Computed values

1. transition state of the gas-phase protolysis Hf(N(CH3)2)3Cp + N2H4 → Hf(N(CH3)2)2(NH2NH)Cp + HN(CH3)2, on the S = 0 spin surface: ωB97X-D3(BJ) forming H–N bond length 1.41 angstrom, Mayer bond order of the forming H-N bond 0.33
2. product complex of the gas-phase protolysis Hf(N(CH3)2)4 + (CH3)3CNH2 → Hf((CH3)3CNH)(N(CH3)2)3 + HN(CH3)2, S = 0: ωB97X-D3(BJ) hydrogen–nitrogen distance for the bond that the reaction forms 1.02 angstrom, Mayer bond index of the H-N bond that the reaction creates 0.94
3. reactant complex of the gas-phase protolysis Ru(Me-amd)2(CO)2 + (CH3)2NNH2 → Ru(CH3N(CH3)NH)(Me-amd)(CO)2 + HMe-amd, singlet; HMe-amd: N,N'-dimethylacetamidine, Me-amd: N,N'-dimethylacetamidinate: ωB97X-D3(BJ) hydrogen–nitrogen distance for the bond that the reaction forms 1.58 angstrom, Mayer bond index of the H-N bond that the reaction creates 0.19